Calculated properties

Q: What does GW (G₀W₀@PBE) give for InGaAsP (Pmm2)?
A: The theoretical direct band gap is 0.809 eV.

Q: What does PBE+D3(BJ) give for WMo3S7Se (P3m1)?
A: The theoretical band gap is 0.64 eV.

Q: What does HSE06@PBE give for ordered Ga0.5Al0.5N (Pmc21)?
A: The theoretical band gap is 4.31 eV.

Task: estimate the MACE-MPA-0 (machine-learned potential) result for AlC4Ta3 (Cmmm).
Answer: minimum optical phonon frequency ω_min at the Γ point (imaginary modes negative) 83.94 cm^-1

Task: estimate the DFT (r2SCAN) result for Sr2YFe4O8 (Cmmm).
Answer: highest spin magnetic moment among all atomic sites 3.850 μ_B

Q: What does PET-OMat-S (machine-learned potential) give for NbO8TiV2 (Pm) (+1% biaxial strain parallel to (010))?
A: The mean atomic volume is 18.2 Å^3/atom.

Q: What does DFT (r2SCAN) give for ordered Sn0.25Ge0.25Si0.5O2 (Imm2) (+1% biaxial strain parallel to (010))?
A: The theoretical direct band gap is 3.103 eV.

Task: estimate the DFT (r2SCAN) result for skutterudite CeP12Ru4.
Answer: minimum optical phonon frequency ω_min at the Γ point (imaginary modes negative) 83.85 cm^-1